Calculated properties

Compound & Symmetry & System & Functional & Remark & Result \\
\hline
Al$_{5}$Cu$_{2}$Ru$_{3}$ & P2/m & - & r2SCAN & - & density of states within about 0.2 eV of the Fermi energy 0.243 states/eV per atom \\
AlV$_{2}$ & I4/mmm & - & HSEsol & - & density of states within about 0.2 eV of the Fermi energy 0.481 states/eV per atom; Fermi velocity averaged over the Fermi surface 4.650 10⁵ m/s; Hill shear modulus 109.8 GPa; aggregate Young's modulus Y (VRH) 272.2 GPa; second-order elastic constant C$_{11}$ 294.1 GPa; second-order elastic constant C$_{12}$ 150.5 GPa \\
Ag$_{3}$Cu$_{5}$ & Cm & in the unit cell of Ag$_{3}$Al$_{5}$ & HSE06 & - & density of states within about 0.2 eV of the Fermi energy 0.247 states/eV per atom \\
orthorhombic CuO$_{2}$Sr & - & +2% uniaxial deformation along [010] & OFR2 & - & density of states within about 0.2 eV of the Fermi energy 0.575 states/eV per atom; spin polarisation near the Fermi level -13.65 %; highest spin magnetic moment among all atomic sites 0.377 μ_B \\
CuNi$_{2}$Sn & Fm$\bar{3}$m & uniaxial [001] strain of +1.5%, laterally clamped & r2SCAN & - & density of states within about 0.2 eV of the Fermi energy 0.530 states/eV per atom; Fermi velocity averaged over the Fermi surface 6.365 10⁵ m/s; energy difference ΔE with respect to the unstrained lattice 1.447 meV atom⁻¹; σ$_{uniaxial}$ (tensile > 0) 2.463 GPa \\
AlB$_{2}$N$_{2}$Sb & Imm2 & in the unit cell of AlB$_{2}$N$_{2}$As & PBEsol & - & density of states within about 0.2 eV of the Fermi energy 0.171 states/eV per atom \\
Fe$_{4}$VW & F$\bar{4}$3m & - & WC & doubtful & density of states within about 0.2 eV of the Fermi energy 1.508 states/eV per atom; spin polarisation near the Fermi level -8.63 %; highest spin magnetic moment among all atomic sites 1.407 μ_B \\
Hf$_{3}$Rh$_{4}$V & I4/mmm & - & HSE06 & - & density of states within about 0.2 eV of the Fermi energy 0.462 states/eV per atom; spin polarisation near the Fermi level 27.45 %; highest spin magnetic moment among all atomic sites 2.405 μ_B \\